HfZr2SiC4 (P3m1) (+1.5% biaxial strain in the (11-20) plane) was studied in DFT-r2SCAN, where its a-axis lattice constant equals 3.489 Å, its lattice parameter c equals 11.61 Å, its ρ equals 6.015 g/cm3, its mean nearest-neighbor separation equals 2.080 Å, its shortest Si–neighbor distance in the first coordination shell equals 1.907 Å and its d_max from Si to its first coordination shell equals 2.128 Å.

Within DFT-r2SCAN, MoPtZn (P4mm) is found to have a ρ of 13.38 g/cm3, a mean nearest-neighbor separation of 2.717 Å, an a-axis lattice constant of 2.719 Å, a lattice parameter c of 11.96 Å and an average of the 12 shortest interatomic distances from the Pt site of 2.759 Å.

IrRhZnGa (F-43m) (-3% biaxial strain in the (110) plane) was studied in DFT-r2SCAN, where its ρ equals 13.74 g/cm3, its mean nearest-neighbor separation equals 2.516 Å, its shortest Ga–neighbor distance in the first coordination shell equals 2.513 Å, its d_max from Ga to its first coordination shell equals 2.620 Å and its (110) out-of-plane strain equals 2.486 %.

ordered Cd0.75Zn0.25Se0.25Te0.75 (R3m) was studied in DFT-PBEsol, where its electron effective mass equals 0.05 mₑ.

ordered Sn0.25Si0.25Ge0.5 (P-4m2) (-2.25% biaxial strain in the (001) plane) was studied in GFN1-xTB (tight binding), where its strain energy equals 6.507 meV/atom and its avg. in-plane stress (+ = tension) equals -1.915 GPa.

Ti3Au2NiGaAl2 (Amm2) (on the lattice of Ti3Rh2NiGaAl2) was studied in DFT-HSE06, where its theoretical E_gap equals 0.00 eV.

Within DFT-PBEsol, PNO (Cc) (+1% biaxial strain in the (001) plane) is found to have a cell volume per atom of 12.9 Å³ per atom.

CsAgPo (P4/nmm) was studied in DFT-PBEsol (remark: without LO-TO splitting), where its highest-frequency Γ mode without LO–TO splitting equals 95 cm^-1.

Within BEEF-vdW, Zr2SiAsTe2 (P-4m2) (+1.5% biaxial strain in the (001) plane) is found to have a cell volume per atom of 24.5 Å³ per atom.

Within r2SCAN+rVV10, ordered Ru2Ge0.5Si0.5 (P4/mmm) is found to have a DOS within ~0.2 eV of E_F of 1.193 states/eV per atom.

Within WC, Pt2Rh3Au4 (Fmm2) is found to have a net spin moment of 0.22 μ_B/atom.

ZnHfN2 (P3m1) (+4.5% uniaxial strain along [0001], other dimensions held) was studied in GLLB-SC, where its theoretical minimum direct band gap equals 3.364 eV.

ordered Cd0.25Hg0.25Zn0.5Te (R3m) was studied in DFT-r2SCAN (remark: without LO-TO splitting), where its highest-frequency Γ mode without LO–TO splitting equals 183 cm^-1.

Within DFT (LDA), K3H2F (Immm) is found to have a cell volume per atom of 18.7 Å³ per atom.

Within DFT-HSE06, NaLa2RuO6 (C2/m) (remark: not the ground state) is found to have a lowest optical-branch frequency at the BZ center (negative for an imaginary mode) of 81.67 cm^-1.

Within r2SCAN+SOC, Sr3MgAg2 (P4/mmm) is found to have a ΔE_f of -0.16 eV/atom.

TlSiTe3 (C2/m) was studied in r2SCAN+SOC (remark: doubtful: it includes the strain energy of another functional's geometry), where its ΔE_f equals -0.10 eV/atom.

MoFe4 (Fmmm) was studied in DFT-r2SCAN (remark: doubtful), where its net spin moment equals 1.86 μ_B/atom.

Within DFT-r2SCAN, ZnTe (F-43m) is found to have an a-axis lattice constant of 6.114 Å, a ρ of 5.609 g/cm3, a mean nearest-neighbor separation of 2.647 Å, a shortest Te–neighbor distance in the first coordination shell of 2.647 Å and a d_max from Te to its first coordination shell of 2.647 Å. In the lab, it shows a = 6.104 Å (sphalerite) and a density of 5.7 g/cm³ (zincblende).

Within SevenNet-l3i5 (machine-learned potential), CaPbF6 (Fm-3m) (at 4 GPa) is found to have a cell volume per atom of 19.3 Å³ per atom.

MgGeTe2 (R-3m) was studied in revPBE0, where its theoretical E_gap equals 1.24 eV.

Within r2SCAN+D3(BJ)-ATM, ordered Mg0.2Hg0.4Zn0.4Te (R3m) is found to have a harmonic mean of the directional hole effective masses of 0.154 mₑ.

TaMo2SiC4 (P3m1) was studied in DFT-r2SCAN, where its ρ equals 7.445 g/cm3, its mean nearest-neighbor separation equals 1.989 Å, its a-axis lattice constant equals 3.375 Å and its average of the 4 shortest interatomic distances from the Ta site equals 2.061 Å.

ordered Ti0.25Zr0.75 (Pm-3m) was studied in DFT-HSE06 (remark: doubtful: it includes the strain energy of another functional's geometry), where its ΔE_f equals 0.15 eV/atom.